First-principles data

Calculations on the gas-phase reaction Ru(CO)4(NMe3) → Ru(CO)4 + NMe3 with PBE0-D3(BJ) yield a Ru-N bond distance to the departing ligand in the reactant complex of 2.247 Å, a total bond order to the leaving ligand (Wiberg-Mayer analysis) of 0.29, a relaxed force constant of the dissociating bond of 125 N/m, a net Bader charge on the leaving group in the reactant of 0.17 e and a bond snapping energy (electronic, unrelaxed fragments) of 185 kJ mol⁻¹.